First-principles data

crystal  system  theory  remark  harmonic wavenumber [1/cm]
α-cristobalite SiO2(101) with 4.9 single silanols per nm²  band of the O-H stretch of weakly hydrogen-bonded OH bonded to Hf and Si (mixed with the O-H stretch of hydrogen-bonded OH bonded to Si; one mode per cell) at the reacting site after the step O-HfCl3* + Me2NNH2 → O-HfCl2(NHNMe2)* + HCl (earlier: HfCl4 binds at O-H and loses Cl as HCl), 1.6 nm² cell  rev-vdW-DF2  such values missed their lab check in r2SCAN+rVV10; the product may have lower forms  3535